First-principles data

Calculations on Hf4CuZn [P4/mmm, #123] with DFT-PBEsol yield a lowest optical-branch frequency at the BZ center (negative for an imaginary mode) of 59.23 cm-1.